{"formula": "Zr3Rh2PdAlIn2", "sg": "Amm2", "case": "-1% biaxial strain in the (001) plane", "xc": "PET-OMAD-S (machine-learned potential)", "mean atomic volume [Å³/atom]": 17.9}
{"formula": "scheelite lutetium niobate", "sg": "I41/a, tetragonal", "xc": "PET-OMat-S (machine-learned potential)", "mean atomic volume [Å³/atom]": 12.1}
{"formula": "Ba4Mg3Al", "sg": "P4/mmm, tetragonal", "xc": "AM05", "DOS within ~0.2 eV of E_F [states/eV per atom]": 0.821}
{"formula": "PbCa3S4", "sg": "Cmmm, orthorhombic", "xc": "PET-OMat-S (machine-learned potential)", "mean atomic volume [Å³/atom]": 24.4}
{"formula": "LaYFe2CSi2", "sg": "Cm, monoclinic", "case": "+1.2% strain applied along the [010] axis", "xc": "HSE03", "mean atomic volume [Å³/atom]": 16.3}
{"formula": "Ta2Pd", "sg": "I4/mcm", "xc": "EAM (force field)", "C44 [GPa]": 67.93, "Poisson's ratio ν_H in the Hill approximation": 0.377, "isotropic aggregate V_P [km/s]": 4.593, "transverse acoustic velocity v_T in polycrystalline form [km/s]": 2.044, "θ_D^el [K]": 262.1}
{"formula": "HgZn5Se4Te2", "sg": "P31m, trigonal", "xc": "HSE06", "calculated band gap [eV]": 1.46}
{"formula": "Co4RhAl5", "sg": "P4/mmm, tetragonal", "xc": "MACE-MPA-0 (machine-learned potential)", "min. optical phonon freq. at Γ (imag. as negative) [1/cm]": 91.29}
{"formula": "Ag4InSn2Sb", "sg": "I4/mmm, tetragonal", "xc": "WC", "DOS within ~0.2 eV of E_F [states/eV per atom]": 0.472}
{"formula": "Cd2AlNS2", "sg": "Cmc21", "xc": "mTASK", "calculated band gap [eV]": 3.20}
{"formula": "PdAuAg2In6", "sg": "P2, monoclinic", "case": "using the PdAuAg2Sn6 cell parameters", "xc": "r2SCAN", "average nearest-neighbor distance ⟨d_NN⟩ [Å]": 2.778, "mean distance between the In site and its first-shell neighbors [Å]": 3.053}
{"formula": "CsCuF6", "sg": "R-3", "xc": "HSE06", "calculated band gap [eV]": 2.89}
{"formula": "C6H6Al2F2O4", "sg": "P-1", "xc": "rVV10", "Hill shear modulus [GPa]": 11.56, "isotropic Young's modulus in the Voigt–Reuss–Hill (VRH) scheme [GPa]": 30.13, "Poisson's ratio ν_H in the Hill approximation": 0.303}
{"formula": "Zr3ReAl3Si2", "sg": "P-62m", "xc": "LDA", "DOS within ~0.2 eV of E_F [states/eV per atom]": 0.568}
{"formula": "In2B5P3As4", "sg": "R3m, rhombohedral", "case": "pressurized to 3 GPa", "xc": "r2SCAN", "density ρ [g/cm^3]": 5.151, "average nearest-neighbor distance ⟨d_NN⟩ [Å]": 2.149, "⟨d⟩ from the B site to its 4 NNs [Å]": 2.015}
{"formula": "K2BaIrO5", "sg": "Immm, orthorhombic", "case": "+0.5% biaxial strain parallel to (001)", "xc": "SG4", "calculated band gap [eV]": 0.00}